Simulation summary

DFT-HSE06 predicts that the potassium sodium copper chloride KNaCuCl₃ (Cmcm) has a calculated band gap of 4.14 eV.

DFT-HSE06 predicts that TlPbPS₄ (Pnma) has a calculated band gap of 2.75 eV.